First-principles data

DFT-PBEsol run on Hg3Zn2Te5 (Cm), V substituting for Zn, 1 in 6 (remark: doubtful: the moment doesn't fit the electron count, so bands are partly filled on this k-mesh) finished: total spin magnetic moment of the cell = 2.889 μB, largest local magnetic moment (spin contribution) = 2.349 μB